Calculated properties

We ran PBE against the same mixture on orthorhombic Cu2SrGeSe4 in Ama2 (compare: mixture) and found that its energy above the competing phase assemblage with the Perdew-Burke-Ernzerhof functional is 10 meV/atom.
We ran PBE against the same mixture on hexagonal BeNdRbO3 in P6_3/mmc (compare: mixture) and found that its energy above the competing phase assemblage with the Perdew-Burke-Ernzerhof functional is 70 meV/atom.
We ran PBE against the same mixture on monoclinic Ni3CaO6 in C2/m (compare: mixture) and found that its energy above the competing phase assemblage with the Perdew-Burke-Ernzerhof functional is -13 meV/atom.
We ran PBE against the same mixture on tetragonal Cu3NaS2 in P-42m (compare: mixture) and found that its energy above the competing phase assemblage with the Perdew-Burke-Ernzerhof functional is 38 meV/atom.
When cubic Al3ZnCo4 in Im-3m (compare: mixture) is calculated with PBE against the same mixture, the energy above the competing phase assemblage with the Perdew-Burke-Ernzerhof functional is 13 meV/atom.
When orthorhombic BiCa2F7 in Imm2 (compare: mixture) is calculated with PBE against the same mixture, the energy above the competing phase assemblage with the Perdew-Burke-Ernzerhof functional is 75 meV/atom.
We ran PBE against the same mixture on tetragonal potassium tetrabromoplatinate in P4/mmm (compare: mixture) and found that its energy above the competing phase assemblage with the Perdew-Burke-Ernzerhof functional is 7 meV/atom.
When SrCaF4 in P4/mmm (compare: mixture) is calculated with PBE against the same mixture, the energy above the competing phase assemblage with the Perdew-Burke-Ernzerhof functional is 14 meV/atom.
We ran PBE against the same mixture on rhombohedral NiMgF6 in R-3 (compare: mixture) and found that its energy above the competing phase assemblage with the Perdew-Burke-Ernzerhof functional is -87 meV/atom.
We ran PBE against the same mixture on orthorhombic Ti2O3F2 in Cmmm (compare: mixture) and found that its energy above the competing phase assemblage with the Perdew-Burke-Ernzerhof functional is 9 meV/atom.
When tetragonal UOI in P4/nmm (compare: mixture) is calculated with PBE against the same mixture, the energy above the competing phase assemblage with the Perdew-Burke-Ernzerhof functional is 25 meV/atom.
We ran PBE against the same mixture on rhombohedral Ti2BiRbO6 in R3m (compare: mixture) and found that its energy above the competing phase assemblage with the Perdew-Burke-Ernzerhof functional is 80 meV/atom.
We ran PBE against the same mixture on rhombohedral TaNiBa2O6 in R-3m (compare: mixture) and found that its energy above the competing phase assemblage with the Perdew-Burke-Ernzerhof functional is 26 meV/atom.
When orthorhombic magnesium silver antimonide in Cmcm (compare: mixture) is calculated with PBE against the same mixture, the energy above the competing phase assemblage with the Perdew-Burke-Ernzerhof functional is 50 meV/atom.
We ran PBE against the same mixture on Na2In2GeS6 in I-42d (compare: mixture) and found that its energy above the competing phase assemblage with the Perdew-Burke-Ernzerhof functional is -9 meV/atom.
When AlNb2C MAX phase (compare: mixture) is calculated with PBE against the same mixture, the energy above the competing phase assemblage with the Perdew-Burke-Ernzerhof functional is -21 meV/atom.
We ran PBE against the same mixture on tetragonal MnSrCl4 in I4_1/a (compare: mixture) and found that its energy above the competing phase assemblage with the Perdew-Burke-Ernzerhof functional is 9 meV/atom.
We ran PBE against the same mixture on triclinic TaSCl3 in P-1 (compare: mixture) and found that its energy above the competing phase assemblage with the Perdew-Burke-Ernzerhof functional is 7 meV/atom.
When orthorhombic chromyl fluoride in Fdd2 (compare: mixture) is calculated with PBE against the same mixture, the energy above the competing phase assemblage with the Perdew-Burke-Ernzerhof functional is -158 meV/atom.
We ran PBE against the same mixture on monoclinic CoRb2S3 in C2/m (compare: mixture) and found that its energy above the competing phase assemblage with the Perdew-Burke-Ernzerhof functional is 36 meV/atom.